Calculated properties

* Cu1 Rh1 [Pm-3m]: DFT-HSE06 bulk modulus 194 GPa
* HgSiF6 [R-3]: PBE0 bulk modulus 20 GPa
* Ga1 Hf1 Ta1 Zn1 [I-4m2]: PET-OMAD-S (machine-learned potential) bulk modulus 141 GPa
* Mo3 Nb3 Pt2 [R32]: SevenNet-0 (machine-learned potential) bulk modulus 230 GPa
* Cu1 La1 Y1 Zn1 [P4mm]: N12 bulk modulus 59 GPa
* In1 S2 Sc1 [R3m]: DFT-PBEsol bulk modulus 52 GPa
* Os1 Zr1 [R-3m]: DFT-PBEsol bulk modulus 227 GPa
* TiNbCu6 [P4/mmm]: DFT-PBEsol bulk modulus 172 GPa
* Hf1 O3 Zn1 [R3c]: SevenNet-l3i5 (machine-learned potential) bulk modulus 146 GPa
* Ge1 Hf1 Pd1 Si1 [Pmn2<sub>1</sub>]: PET-MAD-S 1.6 (machine-learned potential) bulk modulus 122 GPa
* Ba1 Br3 Cs1 [Pnma]: HISS bulk modulus 14 GPa
* Bi1 Ti1 Zn1 [I4/mmm]: DFT-HSE06 bulk modulus 74 GPa
* ordered Cs<sub>0.5</sub>Rb<sub>0.5</sub>ZnSb [P-3m1]: DFT-PBEsol bulk modulus 27 GPa
* YGa2Cu3O6 [C2/m]: DFT-PBEsol (remark: doubtful: it relaxed to a cell whose proportions differ from the given one's by over 8%) bulk modulus 148 GPa
* VRe [Pm-3m]: DFT-PBEsol bulk modulus 309 GPa
* Cd1 Sn4 Te5 [I4/mmm]: DFT-PBEsol bulk modulus 48 GPa